Simulation summary

- Hf2NbZr3GeSi2 (Amm2, orthorhombic): AM05 (remark: doubtful: it includes the strain energy of another functional's geometry) energy of mixing from Hf3Zr3GeSi2 and Nb3Zr3GeSi2 in the P-62m structure -10.98 meV/atom
- HfNb2Zr3GeSi2 (Amm2, orthorhombic): r2SCAN+rVV10 (remark: doubtful: it includes the strain energy of another functional's geometry) energy of mixing from Hf3Zr3GeSi2 and Nb3Zr3GeSi2 in the P-62m structure -12.85 meV/atom